{"formula": "aluminum nitride (AlN)", "case": "Si–Be complex (Si_Al–Be_Al), charge 0, C1 symmetry", "xc": "PBEsol at r²SCAN's lattice", "mean distance from Si to 4 N neighbours (for the defect's Si) [Å]": 1.781, "mean distance from Be to 3 N neighbours (for the defect's Be) [Å]": 1.795}
{"formula": "zinc-blende boron nitride", "case": "vacancy–Si complex (V_B–Si_B), charge +1, Cs symmetry", "xc": "HSE06 at r²SCAN's lattice", "remark": "the ground state's spin is unsure", "mean distance from Si to 4 N neighbours (for the defect's Si) [Å]": 1.684}